First-principles data

compound; space group; system; functional; remark; result
Zr2P2TeSe; Imm2; -; HISS+SOC; -; theoretical energy band gap 0.00 eV
La6As3P; Cm; -; DFT (r2SCAN); -; "lattice constant a 22.23 Å; cell length b 4.309 Å; c-axis lattice parameter 7.455 Å; volumetric mass density 5.375 g cm⁻³; average nearest-neighbor distance 2.975 Å; cell angle beta (conventional cell) 109.5 degrees"
HfVN2; P-6; -; DFT (r2SCAN); -; density of electronic states g(E) within roughly 0.4 eV on either side of the Fermi level 0.638 states/eV per atom
Cu2CdPbS2Se2; C2; +1.2% shear strain between [010] and [100]; PET-MAD-S 1.6 (machine-learned potential); -; "ΔE vs. the undeformed cell 0.300 meV atom⁻¹; shear component of the stress tensor 0.325 GPa"
SnPb4S4Se; R3m, #160; -; SevenNet-l3i5 (machine-learned potential); -; atomic volume 27.3 Å^3/atom
Ca2GeI6; R-3m, #166; -; DFT (LDA); doubtful; hole effective mass (harmonic mean over directions) 1.647 m_e
ZnCuNiTi; F-43m, #216; -; DFT (LDA); -; "density of electronic states g(E) within roughly 0.2 eV on either side of the Fermi level 0.784 states/eV per atom; mean Fermi velocity ⟨v_F⟩ 2.936 10⁵ m/s"
Rh2ZrHfP2; R3m, #160; -; DFT-PBEsol; -; theoretical direct band gap 1.438 eV
VTl2F4; I4/mmm; +2.4% biaxial strain in the (001) plane; DFT (LDA); -; "density of electronic states g(E) within roughly 0.2 eV on either side of the Fermi level 0.414 states/eV per atom; spin polarization around the Fermi energy 85.83 %; highest spin magnetic moment among all atomic sites 2.870 μB"
sodium hydrogen selenide (NaHSe); Ama2, #40; -; DFT-PBEsol; -; CBM effective mass 0.36 m_e
ZrGaInZnN4; Pm, #6; -; optB88-vdW; -; atomic volume 14.1 Å^3/atom
PdNi2Ga; P4/mmm; +1.6% biaxial strain in the (110) plane, other dimensions held; hybrid DFT (HSE06); doubtful: it relaxed to a cell whose proportions differ from the given one's by over 8%; wavenumber of the lowest-lying optical phonon at the Brillouin zone centre (negative if imaginary) 100.7 cm^-1